Simulation summary

* RhCu2Al (P4/mmm): DFT (PBEsol) (remark: without LO-TO splitting) highest optical phonon frequency at Γ 307 cm-1